Computed values

1. pristine W(110), O atom (bonded to C) of intact adsorbed tricarbonyl(1,3-cyclohexadiene)ruthenium, adsorption density 0.88 nm⁻²: r²SCAN ΔSCF on r²SCAN+rVV10 geometries (remark: its lab check passed, but had no case like this; partly dissociated, with a bond stretched by over 18%; a charge-transfer final state, so the main line may lie higher) binding energy of the O 1s photoemission line (zero at the Fermi level, calibrated using one measured line) 532.55 eV
2. bare AlN(10-10), O atom (bonded to C; one of 2 alike) of intact adsorbed Mo(CO)6, coverage 1.08 per nm²: HSE06 ΔSCF on r²SCAN+rVV10 geometries (remark: its lab check passed, but had no case like this; a bond of the surface opens) O 1s core-level binding energy (CLBE, from the surface's pre-adsorption vacuum level, aligned to one measured peak) 537.18 eV
3. α-quartz SiO2(10-10) with 7.6 vicinal ≡Si-OH per nm², surface O atom (bonded to H and Si, and to B of the adsorbate; donating an H bond to O; 0.1 Å below the adsorbate-free surface's top heavy atom) beside intact adsorbed BCl3, adsorption density 0.76 nm⁻²: PBEsol ΔSCF on r²SCAN+rVV10 geometries (remark: its lab check passed, but had no case like this) O 1s core-level binding energy (CLBE, from the surface's pre-adsorption vacuum level, aligned to one measured peak) 539.60 eV, O 1s relative binding energy (substrate line set to zero) 1.52 eV
4. hydroxyl-covered α-Al2O3(1-102) bearing 4.1 bridging and 4.1 terminal OH per nm², O atom (in C5H7O2; bonded to C, and to Al of the surface; accepting an H bond from O; O-C 1.28 Å, O-surface Al 1.86 Å) of reacted acetylacetone (enol) (split into C5H7O2 (on Al) and H (on O)), adsorption density 0.82 nm⁻²: r²SCAN ΔSCF on r²SCAN+rVV10 geometries (remark: other products may be lower) O 1s core-level binding energy (CLBE, from the surface's pre-adsorption vacuum level, aligned to one measured peak) 536.94 eV, O 1s relative binding energy (substrate line set to zero) 1.12 eV, O 1s XPS shift due to initial-state effects, measured from the substrate's own peak 1.13 eV, O 1s XPS shift due to final-state effects, measured from the substrate's own peak -0.01 eV
5. bare r-TiO2(110) (rutile phase), surface O atom (bonded to H and 2 Ti; level with the adsorbate-free surface's top heavy atom) beside the adsorbed product of the step H2O → OH* + H* (H2O dissociates at a bond to H), adsorption density 0.87 nm⁻²: HSE06 ΔSCF on r²SCAN+rVV10 geometries (remark: the product may have lower forms) O 1s core-level binding energy (CLBE, from the surface's pre-adsorption vacuum level, aligned to one measured peak) 537.41 eV, O 1s relative binding energy (substrate line set to zero) 1.27 eV
6. bare monoclinic ZrO2(-111), surface O atom (bonded to 2 Zr, and to Si of the adsorbate; 0.1 Å above the adsorbate-free surface's top heavy atom) beside reacted SiMe3F (split into C3H9Si (on O) and F (on Zr)), coverage 0.75 per nm²: HSE06 ΔSCF on r²SCAN+rVV10 geometries (remark: its lab check passed, but had no case like this; other products may be lower) O 1s core-level binding energy (CLBE, from the surface's pre-adsorption vacuum level, aligned to one measured peak) 536.03 eV, O 1s relative binding energy (substrate line set to zero) 0.86 eV
7. hydroxyl-terminated monoclinic HfO2 (-111) (terminal OH: 2.3 nm⁻², bridging OH: 2.3 nm⁻², H2O: 2.3 nm⁻²), surface O atom (bonded to 3 Hf, and to Mo of the adsorbate; 1.3 Å below the adsorbate-free surface's top heavy atom) beside intact adsorbed MoO2Cl2, adsorption density 0.76 nm⁻²: r²SCAN ΔSCF on r²SCAN+rVV10 geometries (remark: its lab check passed, but had no case like this; a bond of the surface opens) O 1s core-level binding energy (CLBE, from the surface's pre-adsorption vacuum level, aligned to one measured peak) 535.57 eV, O 1s relative binding energy (substrate line set to zero) 0.83 eV, O 1s XPS shift due to initial-state effects, measured from the substrate's own peak 0.98 eV, O 1s XPS shift due to final-state effects, measured from the substrate's own peak -0.15 eV
8. Ru(0001)-(2×2) with 0.25 ML of O in hcp sites, O atom (in C12H9Co2O6; bonded to C, and to Ru of the surface; O-C 1.28 Å, O-surface Ru 2.11 Å) of reacted dicobalt hexacarbonyl tert-butylacetylene (split into C12H9Co2O6 (on O and Ru) and H (on Ru)), adsorption density 0.57 nm⁻²: r²SCAN ΔSCF on r²SCAN+rVV10 geometries (remark: its lab check passed, but had no case like this; other products may be lower) binding energy of the O 1s photoemission line (zero at the Fermi level, calibrated using one measured line) 530.52 eV